Formula & Space group & Case & Functional & Remark & Result \\
\hline
Ir$_2$CuO$_6$ & Cmmm & - & DFT (r2SCAN) & - & shear modulus 89 GPa; Young's modulus 237 GPa \\
Be$_2$CuNi(110) surface & Fm-3m & ISPIN = 1 & DFT (r2SCAN) & - & work function 5.11 eV \\
GaIr$_4$Sc$_5$(110) surface & Cmmm & - & DFT (r2SCAN) & - & surface energy 1.86 J/m2 \\
Cs4MgCd5Te2S6 & P21 & (001) surface & r2SCAN+rVV10 & - & surface energy 0.31 J/m2 \\
GaInBiLaO$_6$ & Pc & - & hybrid DFT (HSE06) & - & formation energy -2.03 eV/atom \\
Al$_3$Hg$_2$Pd$_3$Ni(001) surface & I4mm & slab: large & DFT (r2SCAN) & - & adsorption energy of H by r2SCAN 0.32 eV; adsorption energy of O by r2SCAN 1.73 eV; adsorption energy of H less that of O by r2SCAN -1.41 eV \\
Bi$_4$TiBa$_4$ & P-42$_1$c & - & hybrid DFT (HSE06) & - & calculated band gap 1.39 eV \\
Ta$_6$Ag$_2$N$_5$(0001) surface & P-3m1 & - & DFT (LDA) & - & surface energy 1.32 J/m2 \\
La$_2$KSbTe$_2$ & P-3m1 & - & r2SCAN+rVV10 & - & volume 37.2 Å³/atom \\
CuMg12Ni4ScO18 & P4/nmm & - & r2SCAN+U & - & formation energy -2.56 eV/atom \\
GdGe39AsSe32S7 & P1 & - & DFT (r2SCAN) & the magnetic order is undecided & largest atomic moment 6.99 μB; magnetisation 0.04 T; lead of parallel spins over the best other order 0.0 meV per magnetic atom \\
Ta$_2$La$_2$O$_7$Cl$_2$ & P4$_2$/m & - & DFT-PBEsol & - & shear modulus 38 GPa; Young's modulus 98 GPa \\